At the r²SCAN level, Sc4AlN3 (P63/mmc, No. 194) shows a ρλ along the worst axis of 186 ×10⁻¹⁶ Ω m².